{"compound": "loss of H⁺ from C5H9NO2 to give C5H8NO2⁻ in water", "system": "ligand, in any protonation state: L-prolinate", "method": "ωB97M-V/SMD//B3LYP-D4 with 12 explicit outer waters plus a DLPNO-CCSD(T) correction found without them", "remark": "the method's mean absolute error on like measurements is 1.0 log units", "−log₁₀ K_a (T = 25 °C)": 10.5}
{"compound": "gas-phase reaction SnH3(NEtMe) → SnH3(NHMe) + C2H4", "method": "transition-state theory on CCSD(T)//PBE0-D3(BJ)", "remark": "not checked against measurements", "log10(k∞/s⁻¹) at 200 °C": -15.5, "log10(k∞/s⁻¹) at 300 °C": -10.5, "log10(k∞/s⁻¹) at 400 °C": -6.9}
{"compound": "OH-covered a-InGaZnO4 with 6.9 OH nm⁻²", "system": "reaction O-Ga(NMe2)2* + H2O → O-Ga(NMe2)(OH)* + HNMe2 (co-reactant's ligand exchange; following O-H* + Ga(NMe2)3 → O-Ga(NMe2)2* + HNMe2; the grafted Ga is bonded to one O and one OH of the surface), 1.16 nm² cell", "method": "transition-state theory on ωB97M-V//r²SCAN+rVV10", "remark": "r2SCAN+rVV10 missed its lab check on barriers; a higher saddle may lie on the way; a lower path may exist; one patch of a glass that a learned potential made", "decadic logarithm of the rate per available site in 1/s, from the gas phase over the barrier, at 1 Torr and 100 °C": 0.7, "decadic logarithm of the rate per available site in 1/s, from the gas phase over the barrier, at 1 Torr and 200 °C": 1.1, "decadic logarithm of the rate per available site in 1/s, from the gas phase over the barrier, at 1 Torr and 300 °C": 1.4, "decadic logarithm of the rate per available site in 1/s, from the gas phase over the barrier, at 1 Torr and 400 °C": 1.6, "log₁₀ of the first-order rate constant for reaction from the adsorbed state, in s⁻¹, at 100 °C": 3.5, "log₁₀ of the first-order rate constant for reaction from the adsorbed state, in s⁻¹, at 200 °C": 5.4}
{"compound": "clean Si(001)-2×1", "system": "band of the symmetric C-H stretch of CH3 bonded to Si (one mode per cell) at the reacting site after the step SiH3CH3(g) → SiH2CH3* + H* (at neighbouring atoms of two dimers in one row (bare Ge and bare Ge)), 2.4 nm² cell", "method": "GGA-PBEsol", "remark": "not checked against measurements; the product may have lower forms; rough, from few k-points", "infrared intensity per cell, sum of the two in-plane polarizations [km/mol]": 0.1}
{"compound": "thermal-mode ALD of TaSi2, step 1 TaBr5, step 2 SiH3N(CH3)2, on the Si-terminated TaSi2(10-12) growth surface", "system": "doses: 10 Pa for 2 s then 100 Pa for 10 s, with 5 s purges", "method": "a mean-field microkinetic model on r²SCAN+rVV10//rev-vdW-DF2 (worse than guessing on published processes)", "remark": "this model missed its lab check; some by-products' volatility is assumed; saturation is unsure, as dense layers rebuild the surface; no growth of TaSi2; that may be false, as this functional puts deposition too far uphill; not yet steady; the outcome rests on a by-product's vapour pressure, which is very unsure", "net Si GPC at 100 °C [atoms/nm²]": 0.010, "net Ta GPC at 100 °C [atoms/nm²]": 0.00}
{"compound": "Ru(hfac)(CO)2 adsorbed on Ru(0001)", "system": "hfac: hexafluoroacetylacetonate", "method": "rev-vdW-DF2", "shortest Ru(adsorbate)–Ru(surface) bond length [Å]": 2.45, "nearest surface Ru distance from adsorbate C [Å]": 2.10, "nearest surface Ru distance from adsorbate O [Å]": 2.33, "r(Ru–C) within the adsorbate [Å]": 1.99, "longest carbon-oxygen bond length in the adsorbate [Å]": 1.38, "r(Ru–O) within the adsorbate [Å]": 2.15}
{"compound": "Cu", "space_group": "Fm-3m", "system": "F-H pair (F on Cu's site and interstitial H), 108-site supercell", "method": "r²SCAN", "remark": "not checked against measurements", "E_b of the most stable configuration found (E_b > 0 for attraction) [eV]": 0.298}
{"compound": "pseudomorphic Nb on bare WC(0001), ending in W", "method": "RPBE", "remark": "the same calculation in r2SCAN+rVV10 missed its lab check on wetting", "energy per atom to add ML 1, referenced to strain-free bulk metal (negative if wetting) [eV]": -0.03, "ΔE per atom for adding monolayer 2 from unstrained bulk metal [eV]": 0.11, "ΔE per atom for adding monolayer 3 from unstrained bulk metal [eV]": 0.10, "Δγ = (E_ML/sub − E_sub − N E_bulk)/A [J m-2]": -0.08, "first-layer binding energy per atom with respect to isolated gas-phase atoms (positive if bound) [eV]": 6.42}